{"compound": "amorphous InGaZnO4", "system": "Ga atom (bonded to 4 O at 1.83 to 1.93 Å) (the lower in coupling of 2 such), defect-free, quenched sample 3", "method": "r²SCAN with semicore states", "remark": "such values missed their lab check; a learned potential made the glass", "nuclear quadrupole coupling constant C_Q of ⁷¹Ga [MHz]": 11.9}
{"compound": "amorphous form of Ga₂O₃", "system": "Ga atom (bonded to 5 O at 1.81 to 2.11 Å), pristine, quenched model 1", "method": "r²SCAN", "remark": "such values missed their lab check; a learned potential made the glass", "nuclear quadrupole coupling constant C_Q of ⁷¹Ga [MHz]": 21.7, "asymmetry parameter η of the electric field gradient tensor": 0.19}